1. TiTa2Mo (F-43m, #216): r2SCAN meta-GGA current spin polarization (I_maj − I_min)/(I_maj + I_min) 0.00 %, lowest plasma frequency ωp along any direction 7.57 eV, largest principal value of the plasma frequency tensor 7.57 eV, resistivity scaling figure of merit ρ0 × λ 4.6 10⁻¹⁶ Ω m², (ρλ)_min (best transport axis) 4.6 10⁻¹⁶ Ω m², ρλ along the worst axis 4.6 10⁻¹⁶ Ω m²
2. shandite-type Pd3Tl2S2: r2SCAN meta-GGA current spin polarization (I_maj − I_min)/(I_maj + I_min) 0.00 %, lowest plasma frequency ωp along any direction 2.70 eV, largest principal value of the plasma frequency tensor 2.94 eV, resistivity scaling figure of merit ρ0 × λ 24.9 10⁻¹⁶ Ω m², (ρλ)_min (best transport axis) 24.2 10⁻¹⁶ Ω m², ρλ along the worst axis 25.3 10⁻¹⁶ Ω m²
3. Hf2CoAl8 (P4/mmm, #123): r2SCAN meta-GGA current spin polarization (I_maj − I_min)/(I_maj + I_min) 0.00 %, lowest plasma frequency ωp along any direction 2.25 eV, largest principal value of the plasma frequency tensor 5.23 eV, resistivity scaling figure of merit ρ0 × λ 17.0 10⁻¹⁶ Ω m², (ρλ)_min (best transport axis) 12.7 10⁻¹⁶ Ω m², ρλ along the worst axis 51.1 10⁻¹⁶ Ω m²
4. B2 OsSi: r2SCAN meta-GGA current spin polarization (I_maj − I_min)/(I_maj + I_min) 0.00 %, lowest plasma frequency ωp along any direction 6.18 eV, largest principal value of the plasma frequency tensor 6.18 eV, resistivity scaling figure of merit ρ0 × λ 16.3 10⁻¹⁶ Ω m², (ρλ)_min (best transport axis) 16.3 10⁻¹⁶ Ω m², ρλ along the worst axis 16.3 10⁻¹⁶ Ω m²